Simulation summary

When the reaction SiH3(NiPr2) → C6H16NSi* + H* (by C-H scission; SiH3(NiPr2) = (diisopropylamino)silane) on Mo(110) (clean surface) (1.12 nm² supercell, gas pressure 10 Pa) is calculated with transition-state theory on rev-vdW-DF2//r²SCAN+rVV10 (remark: this method missed its lab check on sticking probabilities; assumes that the H is carried off; with estimated vibrations), the log10 of the net rate per site in s⁻¹ at 150 °C, for this reaction in the absence of competing ones is 4.2, the log10 of the net rate per site in s⁻¹ at 250 °C, for this reaction in the absence of competing ones is 4.3, the log10 of the net rate per site in s⁻¹ at 350 °C, for this reaction in the absence of competing ones is 4.3 and the log10 of the net rate per site in s⁻¹ at 450 °C, for this reaction in the absence of competing ones is 4.2.
We ran LAK + defect scattering theory on a W substitutional (WRh) in Rh (Fm-3m, no. 225) and found that its dilute-limit defect resistivity per at.% is 2.44 μΩ cm per at.%.
We ran ωB97M-V//ωB97X-D3(BJ) on gaseous Re(OH)3 (name: trihydroxorhenium) (remark: not checked against measurements; a ground state's spin is unsure) and found that its first adiabatic ionization energy is 7.57 eV.
When the reaction O-AlCl2* + H2O + H2O → O-AlCl(OH)* + HCl + H2O (co-reactant's ligand exchange; following O-H* + AlCl3 → O-AlCl2* + HCl; the grafted Al is bonded to one O and one OH of the surface) on α-cristobalite SiO2(101) with 4.9 single silanols per nm² (1.63 nm² cell) is calculated with ωB97M-V//r²SCAN+rVV10 with a CCSD(T) cluster correction (remark: not checked against measurements), the E_coads of both molecules before reaction, negative = bound is -1.48 eV, the overall reaction energy, from separated reactants to separated products is 0.11 eV, the energy of reaction from isolated reactants to adsorbed products, before any product desorbs is -0.52 eV and the total E_des of the two product gases is 0.63 eV.
We ran scalar-relativistic ωB97M-V on a free pair of neutral rhenium and gold atoms (lowest-energy electronic solution found, vs. two non-interacting atoms) (remark: not checked against measurements) and found that its interatomic potential at 1 Å is 319.4 eV.
We ran RPBE on rescaled r²SCAN geometries on a suspended 0.62 nm diameter [100]-oriented nanowire of W (Im-3m, no. 229) (6 atoms per period) (remark: not checked against measurements) and found that its formation energy per atom relative to the parent bulk crystal at 0 K is 2.086 eV per atom and its energy relative to bulk, normalised to the nominal surface area (T = 0 K) is 3.19 J/m².
When the 24 Ga atoms in amorphous InGaZnO4 of low density (4.75 g/cm³) (defect-free, quenched sample 2) is calculated with r2SCAN (remark: not checked against measurements; a learned potential made the glass), the mean initial-state ΔE_B(Ga 1s) for the 24 sites with Ga–O coordination number 4 (zero at the mean of all Ga sites) is 0.00 eV.
We ran PBEsol on a (001) superlattice of perovskite SrTiO3 and SrHfO3 (1 and 1 cation planes in turn, stress-free, space group Pc, pseudocubic axes a ≤ b) (remark: not checked against measurements; its symmetry isn't settled; omits the quantum motion that keeps real SrTiO3 non-polar) and found that its average polar displacement of Ti along a is 0.112 Å, its avg. Ti polar shift ∥ b is 0.112 Å and its c component of the average Ti polar displacement is 0.011 Å.
We ran scalar-relativistic r²SCAN on a free pair of neutral lithium and bromine atoms (lowest-energy electronic state found) and found that its E(HOMO) at a distance of 1.4 Å is -6.06 eV, its E(HOMO) at a distance of 1.5 Å is -6.38 eV, its E(HOMO) at a distance of 1.6 Å is -6.59 eV and its E(HOMO) at a distance of 1.8 Å is -6.41 eV.
When the reaction O-H* + Ru(tmm)(CO)3 → O-Ru(CO)3(tmm·H)* (Ru(tmm)(CO)3 = tricarbonyl(trimethylenemethane)ruthenium) at a full inhibitor layer of 3-hexyne (bound by hexyne + H* → C6H11*; 2.5 per nm²), less one molecule per cell, on amorphous HfO2 with 6.7 OH/nm² (surface cell area 1.19 nm²) is calculated with rev-vdW-DF2//r²SCAN+rVV10 (remark: not checked against measurements; from a constrained structure, not a true saddle; one patch of a glass that a learned potential made; the true top may be higher), the transition-state level, with the zero of energy at the separated reactants is 0.71 eV, the surface reaction barrier starting from the adsorbed state is 1.40 eV and the TS energy on the inhibited surface relative to that on the uninhibited surface, each at its best site is 0.18 eV.
We ran DD-PBE0 on HSE06 geometries on W substituting for Ti (WTi) in rutile TiO2 (P42/mnm, no. 136) (charge +1, spin 1/2, about D2h symmetry, nucleus: O with 3 Ti at 1.94 to 1.97 Å, 4.62 Å from the atom with the most spin, mean of 4 alike) and found that its isotropic ¹⁷O hyperfine constant A_iso is -0.12 MHz, its ¹⁷O dipolar hyperfine coupling T (A∥ = a_iso + 2T) is -0.45 MHz and its integrated spin magnetization in the atom's Voronoi volume is 0.002 electrons.
We ran HSE06-D3//r²SCAN+rVV10 on 2,2,6,6-tetramethyl-3,5-heptanedione (enol) adsorbed on Si(100)-(2×1), with one H on each dimer atom (coverage 0.42 per nm², reacted: C11H21O2 (with H from the surface, on Si)) (remark: not checked against measurements; other products may be lower) and found that its adsorption energy with surface reaction, referenced to the gas-phase molecule (exothermic negative) is -1.45 eV.
When a Si dangling bond (backed by three Si, a centre of the Pb family) near the interface of SiO2-covered Si(110) capped with HfO2 (0.9 Å beneath the top (110) surface of Si in contact with SiO2, interface 1) is calculated with r2SCAN (remark: one site in one model; shallow levels aren't counted), the stable charge state at the Si VBM is 1 e and the defect charge state with the Fermi level at the Si conduction band edge is 0.00 e.
We ran ωB97M-V/SMD//B3LYP-D4 with no outer waters on aqueous [TiO(SO4)(H2O)4] (distorted octahedral, singlet, ligand bound by 1 sulfuryl O; ligand, in any protonation state: sulfate) and found that its Wiberg bond order from Ti to the ligand's sulfuryl O is 0.61, its Wiberg bond index (WBI) of the Ti–oxo bond is 2.01, its lowest Ti–OH2 Wiberg bond index is 0.17 and its maximum Ti–OH₂ Wiberg bond index is 0.38.
When the Σ59 (7-13)[11-2] symmetric tilt grain boundary in CsCl-type RuAl is calculated with PBEsol + Landauer transport (remark: the same calculation in r2SCAN missed its lab check on pure metals' clean boundaries; its magnetic state is unsure), the spin-up RA product is 2.02 fΩ m² and the specific resistance of the spin-down channel is 2.02 fΩ m².
We ran rev-vdW-DF2 on r²SCAN+rVV10 geometries on Y adatom on a free-standing 1T-HfSe2 monolayer containing a single top-layer Se vacancy (remark: not checked against measurements; may not be converged; assumes that the spin changes freely) and found that its activation energy for passing through the sheet from above, starting from the landing site is 1.95 eV and its through-sheet diffusion barrier from below, starting at the landing site is 1.54 eV.
We ran ωB97M-V//ωB97X-D3(BJ) on the gas-phase silylation WH2Cp2 + SiH4 → WH2(SiH3)Cp + CpH (remark: not checked against measurements; strong spin-orbit coupling is left out) and found that its ΔH_TS (298 K, singlet, step 2 of 2, vs. separated reactants) is 154.9 kJ mol⁻¹.
We ran r²SCAN with semicore states on an O atom (bonded to 2 In and 1 Ga at 1.85 to 2.12 Å) in amorphous In-Ga-O with In:Ga = 3:1 (defect-free quenched configuration #2) (remark: such values missed their lab check; a learned potential made the glass) and found that its ¹⁷O quadrupolar coupling constant C_Q is 4.52 MHz.
When an O atom (bonded to 1 In, 1 Ga and 2 Zn; 3.36 Å from the defect) at an O vacancy holding two H (charge 0; as two H on metals; the missing O was bonded to 1 In and 2 Zn; nearest metals Zn at 2.2 Å, In at 2.2 Å, Zn at 2.4 Å, In at 2.9 Å and Zn at 3.2 Å) in In-Ga-Zn oxide (amorphous, 2:1:3 metal atomic ratio) is calculated with HSE06 on r²SCAN geometries (remark: such values missed their lab check; a learned potential made the glass), the ¹⁷O quadrupolar coupling constant C_Q is 2.30 MHz.
When the fcc-Cu(111)/I4/mmm-Al4Ca(100) interface (lower crystal first, 26:3 ratio of surface cells, max. strain 2%, 8° between close-packed directions of adjacent crystals) is calculated with r²SCAN + Landauer transport (remark: this method missed its lab check on sharp joins of pure metals; an idealized interface), the specific resistance is 2.42 fΩ m², the average reflection probability R for electrons incident from the lower Cu side is 78.2 %, the mean electron reflection probability for incidence from the upper Al4Ca is 39.7 % and the ballistic Landauer conductance per unit area is 0.2434 ×10¹⁵ S/m².
We ran RPBE on rescaled rev-vdW-DF2 geometries on C in place of one Ni atom 2.1 Å below the Al/Ni-terminated NiAl(110) surface (C relaxes off the site) (remark: the same calculation in rev-vdW-DF2 missed its lab check on pure metals; metastable, as the impurity lies over 1 eV lower away from the site) and found that its substitutional incorporation energy of C from CH4 gas, with 2 H2 released and the displaced Ni placed in ferromagnetic solid Ni is 4.81 eV and its E_segr from a like site at 4.2 Å depth to this site (negative if exothermic) is -0.10 eV.
When surface decomposition of Al(CH2CHCH2)* to Al* + CH2CHCH2* on the mixed Al/Co termination of CoAl(110) is calculated with harmonic transition-state theory on optB88-vdW//rev-vdW-DF2 (remark: the same calculation in rev-vdW-DF2 missed its lab check on barriers), the log10 of the forward rate constant in s⁻¹ at 200 °C is 5.5, the log10 of the forward rate constant in s⁻¹ at 300 °C is 6.9, the log10 of the forward rate constant in s⁻¹ at 400 °C is 8.0 and the log10 of the reverse rate coefficient in s⁻¹ per surface site at 300 °C, for unit coverages of the reacting species is 7.7.
When amorphous indium zinc oxide (2:1 In:Zn) with one O replaced by N (4-site mean, nearest neighbours of the replaced O: 3 In, 1 Zn) is calculated with HSE06 (remark: a learned potential made the glass; not checked against measurements, and a related check on crystals missed), the (−/+) CTL above the VBM is 1.71 eV.
We ran r²SCAN+rVV10 on adsorption system of SiF2 on hydroxylated ZrO2(-111) (monoclinic phase), 4.5 bridging OH nm^-2 (molecular adsorption, coverage 0.75 nm⁻²) (remark: a bond of the surface opens) and found that its net Bader charge of the adsorbate is 0.31 e and its ΔE_vac on adsorption is 0.49 eV.
When the 19 non-hydroxyl O atoms (those within 4 Å of the defect) at an O vacancy holding two H (charge +2; as one H on metal and a hydroxyl; the missing O was bonded to 3 In and 1 Zn; nearest metals Zn at 1.8 Å, In at 2.1 Å, In at 2.4 Å, In at 2.4 Å and Ga at 3.8 Å) in In-Ga-Zn oxide (amorphous, 2:1:1 metal atomic ratio) is calculated with r2SCAN (remark: not checked against measurements; a learned potential made the glass; without the cell's charged background, about 0.2 eV higher per unit of positive charge), the initial-state contribution to the mean oxygen 1s binding-energy shift from the same atoms in the absence of the defect is 0.27 eV.
We ran CCSD(T)//ωB97X-D3(BJ) on the gas-phase dissociative ionization e⁻ + GeMe(OH)3 → Ge(OH)3⁺ + CH3 + 2 e⁻ (remark: not checked against measurements) and found that its thermochemical threshold at 0 K is 11.18 eV.
We ran PBEsol (partly with r²SCAN force constants) + T-matrix and Boltzmann transport on Cu substituting for Ga (CuGa) in zinc-blende GaP (-2 charge state, 1 × 10²⁰ defects per cm³, excluding phonon scattering by free carriers) (remark: the same calculation in r2SCAN missed its lab check on dopants that give free carriers; the change in the bonds probably reaches beyond the atoms calculated) and found that its lattice thermal conductivity at 300 K with defect scattering from the mass difference only is 95.5 W/(m·K).
We ran B2GP-PLYP-D3(BJ)//ωB97X-D3(BJ) on gaseous SiH3(SiMe3) (name: (trimethylsilyl)silane) and found that its first vertical ionization energy is 9.47 eV and its first adiabatic ionization energy is 8.48 eV.
We ran HSE06 on Fe substituting for Ga (FeGa) in wurtzite GaN (charge -1, spin 2, about Cs symmetry, nucleus: Fe with 4 N at 2.03 to 2.06 Å, part of the defect and with the most spin) (remark: transition-metal guests' couplings missed their lab check; the orbital term is left out, and may be large) and found that its isotropic ⁵⁷Fe hyperfine coupling constant A_iso is -14.4 MHz and its anisotropic ⁵⁷Fe hyperfine coupling constant b (A∥ = a + 2b) is 5.76 MHz.
When an ordered alloy with boron at a site fraction x = 1/6 on the aluminum sublattice of aluminum nitride (AlN) (P63mc, no. 186) (wurtzite-type, uncharged Al5BN6 cell in space group P31m, [0001] tensile loading with all other stresses relaxed to zero) is calculated with RPBE (remark: not checked against measurements; earlier instabilities weren't tested), the ideal strength in tension (first peak of the true stress vs. strain curve) is 25.1 GPa, the engineering strain at the peak of the tensile stress–strain curve is 8.8 % and the change in ideal tensile strength relative to the pure host is -29.4 %.
When dissociative electron attachment to gas-phase V(SH)4 forming SH⁻ and V(SH)3 is calculated with CCSD(T)//ωB97X-D3(BJ) (remark: not checked against measurements; some of this molecule's thresholds have a large triples correction), the thermochemical threshold at 0 K is 0.60 eV.
When wz-AlN:Mg,Ta with 16.7% Mg and 8.33% Ta as percentages of all cation sites ((0001) growth plane, 0% biaxial strain, one quasi-random Al36Mg8Ta4N48 simulation cell, free of domain walls) is calculated with r²SCAN+rVV10 (remark: not checked against measurements), the piezoelectric tensor component e33 is 1.81 C m⁻², the piezoelectric tensor component e31 is -0.57 C m⁻², the piezoelectric tensor component e15 is -0.28 C m⁻² and the e31,eff of a substrate-clamped thin film is -1.29 C m⁻².